Simulation summary

Formula & Space group & Theory & Remark & Result & measured \\
\hline
cubic trinickel silicide (Ni3Si) & No. 225 & RPA@PBEsol & doubtful: it includes the strain energy of another functional's geometry & E_form -0.3 eV atom⁻¹ & Ni3Si (Pm-3m): formation enthalpy -149 kJ/mol, or -0.386 eV/atom (298 K) \\
trigonal Ba2BO3Br & No. 164 & HSE06 & - & atomic volume 21 A^3/atom & - \\